A neutral platinum-site vacancy (VPt) (site 2 of 5) in Pt₅Cu₆ (space group #1) (simulation box of 33 atoms) was studied in r2SCAN, where its mean outward shift of the defect site's first shell of neighbours equals -0.048 Å and its largest shift of a host atom equals 0.113 Å.